KAs4O6I (P6/mmm) (at 300 K) was studied in r2SCAN+rVV10, where its phonon thermal conductivity along the a axis equals 5.5 W m⁻¹ K⁻¹, its κL,b equals 5.5 W m⁻¹ K⁻¹ and its κL along c equals 0.65 W m⁻¹ K⁻¹.
Within r2SCAN+rVV10, AsCuGa2Te2 (No. 119) (for T = 300 K) is found to have a phonon thermal conductivity along the a axis of 16 W m⁻¹ K⁻¹, a κL,b of 16 W m⁻¹ K⁻¹ and a κL along c of 9.8 W m⁻¹ K⁻¹.